harmonic transition-state theory on RPBE//rev-vdW-DF2 predicts that the reaction Rh(EtCp)(chd)* → Rh(cyclo[C(CHCH3)CHCHCHCH])(chd)* + H* on Rh(111) precovered with 5.7 NH per nm² (1.57 nm² cell, chd: 1,3-cyclohexadiene) (remark: the barrier may be too high, as the path starts above the reactants' lowest state; may be too fast, as any rise to the separated fragments isn't counted; the reactant is unbound in this method, so this means little) has a log10(k1/s⁻¹), forward step, T = 200 °C of -8.3, a log10(k1/s⁻¹), forward step, T = 300 °C of -4.5 and a log10(k1/s⁻¹), forward step, T = 400 °C of -1.9.
harmonic transition-state theory on optB88-vdW//rev-vdW-DF2 predicts that the reaction MoO2(acac)2* → MoO(acac)2* + O* on Mo(111) (acac: acetylacetonate) (remark: the same calculation in rev-vdW-DF2 missed its lab check on barriers; only an estimate, as no saddle converged) has a log10(k1/s⁻¹), forward step, T = 200 °C of 7.4, a log10(k1/s⁻¹), forward step, T = 300 °C of 8.4, a log10(k1/s⁻¹), forward step, T = 400 °C of 9.1, a log10 kb (s⁻¹ per site, unit coverages) at 300 °C of 1.8 and a log10 γ at 300 °C, γ = reaction probability per gas-surface collision of 0.0.
harmonic transition-state theory on optB88-vdW//rev-vdW-DF2 gives the reaction H2O2* → OOH* + H* on Ir(111) precovered with 1.9 (EtCp) per nm² (1.61 nm² cell) (remark: the same calculation in rev-vdW-DF2 missed its lab check on clean surfaces' barriers) a log10(k1/s⁻¹), forward step, T = 200 °C of 9.9, a log10(k1/s⁻¹), forward step, T = 300 °C of 10.3 and a log10(k1/s⁻¹), forward step, T = 400 °C of 10.7.
harmonic transition-state theory on rev-vdW-DF2 predicts that CH3CH(CH3)OH* dissociating to CH3CH(CH3)O* + H* on Ru(0001) at 1.9 chd/nm² (1.59 nm² cell, chd: 1,3-cyclohexadiene) (remark: this method missed its lab check on clean surfaces' barriers; may be too fast, as any rise to the separated fragments isn't counted) has a log10(k1/s⁻¹), forward step, T = 200 °C of 9.9, a log10(k1/s⁻¹), forward step, T = 300 °C of 10.4 and a log10(k1/s⁻¹), forward step, T = 400 °C of 10.8.
harmonic transition-state theory on rev-vdW-DF2 predicts that the reaction Al(N(CH3)2)2(Me-amd)* → Al(N(CH3)2)2* + Me-amd* on Al/Ru-terminated RuAl(110) (Me-amd: N,N'-dimethylacetamidinate) (remark: this method missed its lab check on barriers) has a log10(k1/s⁻¹), forward step, T = 200 °C of 9.9, a log10(k1/s⁻¹), forward step, T = 300 °C of 10.6, a log10(k1/s⁻¹), forward step, T = 400 °C of 11.1, a log10 kb (s⁻¹ per site, unit coverages) at 300 °C of 7.5 and a log10 γ at 300 °C, γ = reaction probability per gas-surface collision of 0.0.
harmonic transition-state theory on RPBE//rev-vdW-DF2 gives the reaction Ni(tmeda)Cl2* → Ni(CH3N(CH2)CH2CH2N(CH3)CH3)Cl2* + H* on Al/Ni-terminated NiAl(110) precovered with 5.5 C2H5 per nm² (1.64 nm² cell, tmeda: tetramethylethylenediamine) (remark: the layer has a lower arrangement that the search missed; the search may have missed a lower arrangement of the layer; the barrier may be too low, as DFT didn't follow the whole path; may be too fast, as any rise to the separated fragments isn't counted; may be bound too weakly, as this method favours another spin; the reactant is unbound in this method, so this means little) a log10(k1/s⁻¹), forward step, T = 200 °C of -5.0, a log10(k1/s⁻¹), forward step, T = 300 °C of -1.9 and a log10(k1/s⁻¹), forward step, T = 400 °C of 0.4.
harmonic transition-state theory on r²SCAN+rVV10//rev-vdW-DF2 predicts that Al(C2H5)Cl2* dissociating to Al(C2H5)Cl* + Cl* on Al/Cu-terminated θ-CuAl2(101) (remark: the same calculation in rev-vdW-DF2 missed its lab check on barriers) has a log10(k1/s⁻¹), forward step, T = 200 °C of 12.4, a log10(k1/s⁻¹), forward step, T = 300 °C of 12.4, a log10(k1/s⁻¹), forward step, T = 400 °C of 12.5, a log10 kb (s⁻¹ per site, unit coverages) at 300 °C of 12.3 and a log10 γ at 300 °C, γ = reaction probability per gas-surface collision of 0.0.